DFT results

[r2SCAN+U] RbAlCrF6 in Imma: average Bader charge of Rb = 0.94 e, average Bader charge of Al = 2.64 e, average Bader charge of Cr = 1.62 e, average Bader charge of F = -0.87 e
[r2SCAN] tetragonal Ir2LaP2 in P4/nmm, tetragonal: average Bader charge of La = 1.60 e, average Bader charge of Ir = -0.57 e, average Bader charge of P = -0.22 e
[r2SCAN] Ba3Pt8Ga in R3m: average Bader charge of Ba = 1.27 e, average Bader charge of Pt = -0.54 e, average Bader charge of Ga = 0.50 e
[r2SCAN] LiZnPO4 in Pna21: average Bader charge of Li = 0.91 e, average Bader charge of Zn = 1.39 e, average Bader charge of P = 3.88 e, average Bader charge of O = -1.54 e